r²SCAN predicts that V_Ru at the I_2 basal-plane stacking fault on (0001) in Ru (#194) has a V_rel (far from the fault) of -4.1 Å3.
rev-vdW-DF2//r2SCAN+rVV10 gives HfCl₄ adsorbed on bare wurtzite-phase ZnO(101̄0) (molecular adsorption, coverage 0.75 nm⁻²) (remark: not checked against measurements) an E_ad (negative values indicate attraction to the surface) of -3.44 eV.